- MgZn5Te6 (P-31m): OFR2 (remark: doubtful: the cell and its end members may not have kept one structure) energy of mixing from MgTe and ZnTe in the P63/mmc structure 13.15 meV/atom
- Mg5ZnTe6 (P-31m): r²SCAN energy of mixing from MgTe and ZnTe in the P63/mmc structure 11.90 meV/atom
- MgZnTe2 (P-31m): LDA (remark: doubtful: the cell and its end members may not have kept one structure) energy of mixing from MgTe and ZnTe in the P63/mmc structure 33.28 meV/atom